Computed values

Crystal & Space group & Case & Functional & Remark & Spin polarisation of the electronic states near the Fermi level [%] \\
\hline
CoPd & No. 187 & (11-20) slab, 5.3 Å film & r²SCAN & doubtful & -51.84 \\
Co2Pt & - & (001) film, about 11 Å thick & DFT-LDA & doubtful & -59.71 \\
Co3PtCu3 & R3m & (11-20) surface, 5.1 Å film & r²SCAN & doubtful & -30.61 \\
Hf$_3$V & No. 225 & - & r²SCAN & doubtful & -33.98 \\